Calculated properties

crystal  system  method  remark  separation between the Si under attack and the incoming molecule's O [angstrom]
a-SiO2 (1 OH per 6 Si, Si36O75H6 supercell)  reaction Si-OH + H2O → Si-OH + H2O of one molecule with one Si-OH bond, at one 1.62 Å bond picked as typical, with the attacked Si bonded to 4 O, and the leaving O to 1 H and 1 Si at an angle of 118° to the bond, in the product  r2SCAN+rVV10  the glass is a bond-switching model  1.62